Calculations on AgRh2Te4 (space group No. 227) with r2SCAN+rVV10 yield a theoretical band gap Eg of 0.00 eV.